DFT results

| formula | symmetry | system | theory | calculated bandgap energy [eV] | measured |
|---|---|---|---|---|---|
| cubic nickel(II) orthosilicate | Fd$\bar{3}$m | under biaxial strain of +0.8% in the (110) plane | optB88-vdW | 0.8 | - |
| rhombohedral HfPtSe$_{6}$Sn | R3 | under biaxial strain of +2.4% in the (0001) plane | HSEsol | 0.9 | - |
| indium(III) antimonide-IV | Cmcm | +1.2% axial strain in the [100] direction | AM05 | 0.0 | unstrained InSb (ZnS type, F-43m): band gap 0.17 eV (298 K) |
| InSiCN | P3m1 | - | DD-RSH-CAM | 2.7 | - |
| monoclinic C$_{2}$Cl$_{4}$S$_{2}$ | P2$_{1}$/c | P = 3 GPa | DFT-LDA | 2.6 | - |
| monoclinic HfO$_{4}$Sn | C2/c | +1.5% (100) biaxial strain, out-of-plane dimension fixed | r2SCAN meta-GGA | 3.6 | - |
| tetragonal Cl$_{4}$Cs$_{2}$RbTl | I4/mmm | -2% axial strain in the [001] direction | SCAN+rVV10 | 4.2 | - |
| LuNbO4 | Cmcm | - | GGA-PBEsol | 4.2 | - |
| rhombohedral Mg$_{2}$S$_{3}$Te$_{2}$Zn$_{3}$ | R3m | +1% axial strain in the [1$\bar{1}$00] direction | HLE17 | 1.4 | - |
| cubic rubidium calcium bromide | - | - | QSGW | 7.5 | - |
| MgCdTe2 | P-4m2 | +2.4% biaxial strain in the (001) plane, other dimensions held | evGW0@r2SCAN | 2.6 | - |
| CdVPd2 | P4/mmm | - | optB86b-vdW | 0.0 | - |